Formula, Space group, Case, Functional, Result, measured
HfPtSi, #216, at p = 7.5 GPa, SCAN+rVV10, calculated bandgap 1.7 eV, -
GeSe₂, #122, -, HSE06, calculated E_g (direct) 2.784 eV, GeSe2 (P21/c): band gap 2.5 eV (crystalline)
LiInS₂, #156, -, MGGAC, conduction-band effective mass 0.64 m_0, -
InBrI₂, #2, -, DD-r²SCANH, calculated bandgap 4.3 eV, -
InHOSe, #11, -, CAM-B3LYP, calculated bandgap 4.4 eV, -
Ga2GeTe4, C2/m, on the lattice of Sc2GeTe4, PBEsol, density of states N(E) averaged over approximately E_F ± 0.2 eV 0.420 states/eV per atom, -
Ti₂TaAl₃, #47, -, HSE06, bulk modulus 136 GPa, -
chalcopyrite ZnGeP₂, -, sheared by +2.25% between the [100] and [001] axes, PBEsol, strain energy E_s 2.056 meV per atom; shear stress σ_s 1.487 GPa, -